Sc3TaOs4 (Im-3m) was studied in r2SCAN meta-GGA, where its bulk modulus equals 214 GPa.
LaY3S6 (R-3) was studied in r2SCAN+rVV10, where its bulk modulus equals 69 GPa.
Within r2SCAN+rVV10, MgHg4S5 (I-4m2) is found to have a bulk modulus of 62 GPa.
Within r2SCAN meta-GGA, 6H-Ba4Ta2O9 (P63/m) is found to have a bulk modulus of 83 GPa.